Computed values

formula  space group  system  theory  remark  result
Au  #225  free-standing (111) slab, 1.19 nm thick,, 5 atomic layers, with 6.8 H atoms/nm² adsorbed in an ordered layer on the top face, 300 K, current along [10-1]  PBEsol + non-self-consistent spin-orbit coupling on rescaled r²SCAN geometries  not checked against measurements  ballistic conductance per unit width 10.3 G₀/nm; area-specific ballistic conductance G_bal/A 0.675 ×10¹⁵ S/m²; conductance per unit cross section relative to bulk in the ballistic limit 0.736; fraction of bulk conductivity at the same constant scattering time 0.568; G_bal/G_bal,clean along the same crystal direction 0.712
CoSi  #198  free-standing (100) slab, 1.1 nm thick,, 20 atomic layers, both faces Co/Si-terminated and cut 0.87 Å above the next Co/Si layer, with 5.2 Cl atoms/nm² adsorbed in an ordered layer on the top face, 300 K, current along the less conductive in-plane <100> axis  RPBE on rescaled r²SCAN geometries  not checked against measurements; functionals differ widely on its moments  ballistic conductance per unit width 2.75 G₀/nm; area-specific ballistic conductance G_bal/A 0.192 ×10¹⁵ S/m²; conductance per unit cross section relative to bulk in the ballistic limit 2.54; fraction of bulk conductivity at the same constant scattering time 1.76; percentage of ballistic conductance carried by majority-spin electrons 49 %; G_bal/G_bal,clean along the same crystal direction 0.690
NbP  #109  free-standing (112) slab, 0.66 nm thick,, 6 atomic layers, unlike faces with the top one Nb-terminated, with 3.4 H atoms/nm² adsorbed in an ordered layer on the top face, 300 K, current along [11-1]  PBEsol on rescaled r²SCAN geometries  not checked against measurements  ballistic conductance per unit width 2.06 G₀/nm; area-specific ballistic conductance G_bal/A 0.245 ×10¹⁵ S/m²; conductance per unit cross section relative to bulk in the ballistic limit 6.39; fraction of bulk conductivity at the same constant scattering time 3.75
ScAl  Pm-3m  free-standing 1.19 nm thick (110) film, 5 atomic layers, 300 K, current along [1-10]  PBEsol on rescaled r²SCAN geometries  not checked against measurements  ballistic conductance per unit width 5.57 G₀/nm; area-specific ballistic conductance G_bal/A 0.365 ×10¹⁵ S/m²; conductance per unit cross section relative to bulk in the ballistic limit 0.957; fraction of bulk conductivity at the same constant scattering time 0.696
MoP  P-6m2  free-standing 0.65 nm thick (11-20) film, 4 atomic layers, with 5.6 O atoms/nm² adsorbed in an ordered layer on the top face, 300 K, current along [1-100]  DFT (r2SCAN)  not checked against measurements; a lower magnetic state may have been missed; magnetic here, unlike the bulk, perhaps spuriously; functionals differ widely on its moments; very sensitive to the Fermi level; another spin state competes  ballistic conductance per unit width 1.31 G₀/nm; area-specific ballistic conductance G_bal/A 0.157 ×10¹⁵ S/m²; conductance per unit cross section relative to bulk in the ballistic limit 0.264; fraction of bulk conductivity at the same constant scattering time 0.0832; percentage of ballistic conductance carried by majority-spin electrons 52 %; G_bal/G_bal,clean along the same crystal direction 0.506
Re  P63/mmc  free-standing 3.11 nm thick (10-10) film, 26 atomic layers, both faces Re-terminated and cut 0.80 Å above the next layer, 300 K, current along [1-210]  DFT (r2SCAN)  not checked against measurements  ballistic conductance per unit width for a Fermi level shift of -0.2 eV 42.5 G₀/nm; ballistic conductance per unit width for a Fermi level shift of -0.1 eV 39.0 G₀/nm; ballistic conductance per unit width for a Fermi level shift of +0.1 eV 40.1 G₀/nm; ballistic conductance per unit width for a Fermi level shift of +0.2 eV 40.5 G₀/nm
Ru2Al3  #139  free-standing (001) slab, 0.71 nm thick,, 5 atomic layers, both faces Al-terminated and cut 1.26 Å above the next Ru layer, 300 K, current along [110]  PBEsol on rescaled r²SCAN geometries  not checked against measurements  ballistic conductance per unit width for a Fermi level shift of -0.2 eV 5.39 G₀/nm; ballistic conductance per unit width for a Fermi level shift of -0.1 eV 4.62 G₀/nm; ballistic conductance per unit width for a Fermi level shift of +0.1 eV 4.02 G₀/nm; ballistic conductance per unit width for a Fermi level shift of +0.2 eV 3.78 G₀/nm
Al2Sc  #227  free-standing (100) slab, 0.5 nm thick,, 5 atomic layers, both faces Al-terminated, 300 K, current along the less conductive in-plane <110> axis  DFT (r2SCAN)  not checked against measurements  ballistic conductance per unit width 2.72 G₀/nm; area-specific ballistic conductance G_bal/A 0.418 ×10¹⁵ S/m²; conductance per unit cross section relative to bulk in the ballistic limit 0.769; fraction of bulk conductivity at the same constant scattering time 0.891
TiSi2  Fddd  free-standing 1.24 nm thick (010) film, with a the shortest axis and c the longest, 18 atomic layers, both faces Si-terminated and cut 0.72 Å above the next Ti layer, with 4.9 F atoms/nm² adsorbed in an ordered layer on the top face, 300 K, current along [100]  DFT (r2SCAN)  not checked against measurements  ballistic conductance per unit width for a Fermi level shift of -0.2 eV 8.12 G₀/nm; ballistic conductance per unit width for a Fermi level shift of -0.1 eV 7.89 G₀/nm; ballistic conductance per unit width for a Fermi level shift of +0.1 eV 6.17 G₀/nm; ballistic conductance per unit width for a Fermi level shift of +0.2 eV 5.64 G₀/nm
Pt2Al3  P-3m1  free-standing 0.21 nm thick (01-12) film, 3 atomic layers, 300 K, current along [2-1-10]  PBEsol on rescaled r²SCAN geometries  not checked against measurements  ballistic conductance per unit width 3.64 G₀/nm; area-specific ballistic conductance G_bal/A 1.34 ×10¹⁵ S/m²; conductance per unit cross section relative to bulk in the ballistic limit 2.76; fraction of bulk conductivity at the same constant scattering time 3.33
CuAl2  #140  free-standing (100) slab, 1.1 nm thick,, 11 atomic layers, both faces Al-terminated and cut 1.09 Å above the next Al layer, with 3.5 O atoms/nm² adsorbed in an ordered layer on the top face, 300 K, current along [010]  RPBE on rescaled r²SCAN geometries  not checked against measurements; partly reconstructed from the ideal cut  ballistic conductance per unit width for a Fermi level shift of -0.2 eV 7.58 G₀/nm; ballistic conductance per unit width for a Fermi level shift of -0.1 eV 7.16 G₀/nm; ballistic conductance per unit width for a Fermi level shift of +0.1 eV 7.46 G₀/nm; ballistic conductance per unit width for a Fermi level shift of +0.2 eV 7.72 G₀/nm
W  Im-3m  free-standing 0.46 nm thick (111) film, 5 atomic layers, 300 K, current along [1-21]  PBEsol on rescaled r²SCAN geometries  not checked against measurements; very sensitive to the Fermi level  ballistic conductance per unit width for a Fermi level shift of +0.1 eV 1.59 G₀/nm
OsSi  #221  free-standing (100) slab, 3.09 nm thick,, 21 atomic layers, both faces Si-terminated, 300 K, current along [011]  RPBE on rescaled r²SCAN geometries  not checked against measurements; functionals differ widely on its moments  ballistic conductance per unit width 19.5 G₀/nm; area-specific ballistic conductance G_bal/A 0.484 ×10¹⁵ S/m²; conductance per unit cross section relative to bulk in the ballistic limit 1.01; fraction of bulk conductivity at the same constant scattering time 0.700
Al3Sc  #221  free-standing (111) slab, 3.07 nm thick,, 13 atomic layers, with 3.5 O atoms/nm² adsorbed in an ordered layer on the top face, 300 K, current along [10-1]  DFT (r2SCAN)  not checked against measurements  ballistic conductance per unit width for a Fermi level shift of -0.2 eV 15.3 G₀/nm; ballistic conductance per unit width for a Fermi level shift of -0.1 eV 14.7 G₀/nm; ballistic conductance per unit width for a Fermi level shift of +0.1 eV 13.8 G₀/nm; ballistic conductance per unit width for a Fermi level shift of +0.2 eV 14.0 G₀/nm